Computed values

Formula	Symmetry	Case	observed	Method	Remark	Ionization potential (IP) [eV]
BiNO4	Aem2	two-dimensional crystal, 2 layers thick	-	HISS+SOC	-	9.9
Nb3AsP2	Fdd2	(100) surface, 3.6 Å film	-	HSE	doubtful	4.7
Rb2MgHF3	-	(100) film, about 10 Å thick ({100} on the underlying tetragonal axes), with K for the outermost Rb	-	GGA-PBEsol	-	4.9
NaMg2InSe4	I-42m	(100)-oriented surface, 15.6 Å thin film	-	PBEsol+D3	-	5.3
In2Te5	C2/m	two-dimensional crystal, 3 layers thick	-	HSE06+D3	-	5.3
CsRbTlSb	Imm2	(010)-oriented surface, 6.2 Å thin film	-	optB88-vdW	-	1.7
Hf2FePtSb2	I-42d	(110) surface, 4.4 Å film	-	r²SCAN	-	4.0
Bi2Sb4S4Te5	-	sheet	-	r²SCAN	-	5.2
Sr2InAs2	Cmc21	(100) surface, 8.6 Å film	-	GGA-PBEsol	-	3.7
Li3TaO4	C2/m	(010)-oriented surface, 4.6 Å thin film	-	mBEEF	-	6.2
MnCO3	P2/c	(001)-oriented surface, 11.6 Å thin film	-	HSE	not the ground state	6.8
InSiTe3	-	two-dimensional crystal	-	HSE	-	5.7
Mg2Cd2STe3	Cm	(010) surface, 8.9 Å film	-	GGA-PBEsol	-	5.7
SiC	Amm2	(010)-oriented surface, 12.6 Å thin film	SiC (cubic, F-43m): ionisation energy = 7 eV (photoemission threshold)	r²SCAN	-	4.3
NaMg2AlS4	I-42m	(100)-oriented surface, 15.0 Å thin film	-	r2SCAN+rVV10	-	6.3
SrIn2SnO6	-	thin (11-20)-oriented layer, around 11 Å in thickness, indices relative to the ordered structure's axes, outermost O exchanged for S	-	r²SCAN	-	6.8
HgZn4Te5	Imm2	(100)-oriented surface, 8.7 Å thin film	-	vdW-DF3-opt1	-	5.3
HgZn4SeTe4	R3m	(11-20)-oriented surface, 8.6 Å thin film	-	TM	-	5.3
Zn3Se2Te	Cc	(010)-oriented surface, 18.4 Å thin film	-	GGA-PBEsol	-	5.4
AcPtI	-	sheet	-	HSE	-	5.0
As2O3	-	two-dimensional crystal	-	r2SCAN+rVV10	-	6.3
SrV3O8	C2/m	(110)-oriented surface, 4.7 Å thin film	-	rev-vdW-DF2+SOC	-	5.8
low-temperature orthorhombic NaCN	Pmmn	(001) surface, 4.9 Å film	-	HSE	-	8.2
KIrS2	P-3m1	(11-20)-oriented surface, 11.0 Å thin film	-	HSE12+SOC	-	4.0